DFT results

Compound	Space group	Method	Calculated SOC-corrected band gap [eV]
Pt2GaBi	P21/m	HSE06	0.00